{"compound": "LiF (100) surface", "system": "reaction Li* + F* + Hacnac(g) → Li(acnac)* + HF(g) (acnac = 4-iminopent-2-en-2-olate) at a top Li atom (originally bonded to 5 F), cell area 1.18 nm²", "method": "HSE06-D3(BJ)//r2SCAN+rVV10", "remark": "not checked against measurements", "reaction energy of the ligand's uptake [eV]": 1.20}
{"compound": "ZrC", "space_group": "No. 225", "system": "Cd in solid solution, chemical-potential range limited by precipitation of the pure elements or by vacancies forming spontaneously, without other compounds as competing phases", "method": "r2SCAN", "remark": "this method missed its lab check; this route is in doubt", "equilibrium activation energy of diffusion by Zr vacancies, from its most stable site (Zr-rich) [eV]": 11.22, "equilibrium activation energy of diffusion by Zr vacancies, from its most stable site (C-rich) [eV]": 8.10}
{"compound": "NH2/NH-terminated β-Si3N4(0001) (6.0 and 6.0 nm⁻², respectively)", "system": "reaction N-H* + B(NMe2)3 → N-B(NMe2)2* + HNMe2 (first ligand exchange), simulation cell of area 1.50 nm²", "method": "HSE06-D3(BJ)//r2SCAN+rVV10", "remark": "not checked against measurements", "adsorption energy before reaction (negative if bound) [eV]": -0.77, "reaction energy (from the separated reactants to the separated products) [eV]": -0.12, "reaction energy (from the separated reactants to the adsorbed products, before desorption) [eV]": -0.46, "desorption energy of the gaseous product [eV]": 0.35}
{"compound": "NiCl2 (bulk)", "space_group": "R-3m", "system": "etch reaction NiCl2(s) + 2 Hacnac(g) → Ni(acnac)2(g) + 2 HCl(g) (acnac = 4-iminopent-2-en-2-olate)", "method": "r2SCAN+rVV10", "overall reaction energy per atom removed [eV]": 1.57}
{"compound": "Al(CH3CH(CH2)CH3)Cl2 adsorbed on Al-terminated Ni2Al3(10-11)", "method": "RPBE//rev-vdW-DF2", "remark": "the same calculation in rev-vdW-DF2 missed its lab check", "adsorption energy (negative if bound) [eV]": -1.48, "formation energy (against Al(s), CH4(g), HCl(g) and H2(g)) [eV]": -0.42}
{"compound": "ZnO", "system": "Cu substitutional on Zn complexed with a Li interstitial (Cu_{Zn}–Li_{i}), charge 0, Cs symmetry, local vibrational mode: the 2nd highest of 7", "method": "PBEsol at r2SCAN's lattice", "remark": "its lab check passed, but had no case like this", "harmonic wavenumber [cm-1]": 641}
{"compound": "H-terminated Si(100)-(2×1) (one H per dimer atom)", "system": "Cu atom (in C5H12CuNO; bonded to O and N, and to 2 Si of the surface) of the adsorbed product of the step Si-H* + Cu(dmap)2 → Si-Cu(dmap)* + Hdmap (dmap = 1-dimethylamino-2-propoxo), coverage = 0.85/nm2", "method": "r2SCAN+rVV10", "remark": "the product may have lower forms", "bond length Cu-O [Å]": 1.87, "bond length Cu-N [Å]": 2.06, "shortest bond length Cu-Si (to the surface) [Å]": 2.20, "longest bond length Cu-Si (to the surface) [Å]": 2.41, "height above the adsorbate-free surface's top heavy atom [Å]": 1.1}
{"compound": "Mo", "space_group": "No. 229", "system": "substitutional-interstitial Ni-C pair (Ni on the Mo site), separated by 3.59 Å, 2 host atoms adjacent to both, 6 Mo around C, 108-site supercell", "method": "RPBE on rescaled r2SCAN geometries", "remark": "not checked against measurements; the interaction reaches far, so further shells and periodic images may matter", "binding energy (positive if they attract) [eV]": 0.131}
{"compound": "HfO2(001) (monoclinic, clean surface)", "system": "intact adsorbed AlMe2(OiPr), coverage = 0.95/nm2", "method": "r2SCAN on r2SCAN+rVV10 geometries", "remark": "the surface is metastable, as it has a lower form; at best metastable, as a reacted form is lower; a bond of the surface opens", "shift of the vacuum level by the adsorbate (relative to the adsorbate-free surface) [eV]": -0.34}
{"compound": "h-BN", "space_group": "No. 194", "system": "B antisite on the N site complexed with a Mg substitutional on B (B_{N}–Mg_{B}), at the measured lattice, charge 0, spin 1/2, about C1 symmetry, nucleus: N with 3 B at 1.42 to 1.47 Å, 2.72 Å from the atom with the most spin", "method": "PBEsol on HSE06 geometries", "isotropic ¹⁴N hyperfine coupling a [MHz]": 0.23, "axial ¹⁴N hyperfine coupling b (A∥ = a + 2b) [MHz]": 1.87, "quadrupole coupling eQVzz/h of ¹⁴N [MHz]": 0.70, "net spin on the atom (in its Voronoi cell) [electrons]": 0.035}
{"compound": "distorted, bare (100) slab of cubic TaN", "system": "surface N atom (bonded to 5 Ta, and to Mo of the adsorbate; 0.6 Å below the adsorbate-free surface's top heavy atom) beside intact adsorbed MoCl5, coverage = 0.65/nm2", "method": "r2SCAN on r2SCAN+rVV10 geometries", "remark": "the thin slab distorts; the surface is metastable, as it has a lower form; may be in another magnetic state", "Bader charge of N (ground state) [e]": -1.75, "Bader charge of N (with the core hole, counting its charge) [e]": -1.45}
{"compound": "the aqueous cleavage of the Ge-O bond of GeH2(GeH3)-OH (a cluster model of germanium) by HF", "system": "3 further explicit waters, etchant at 1 mol/L, associative path", "method": "ωB97M-V/SMD//B3LYP-D4", "remark": "this method missed its lab check", "gas-phase electronic part of the Gibbs energy barrier at 25 °C [kJ/mol]": 42.0, "continuum solvation part of the Gibbs energy barrier at 25 °C [kJ/mol]": -28.7, "zero-point part of the Gibbs energy barrier at 25 °C [kJ/mol]": 0.9}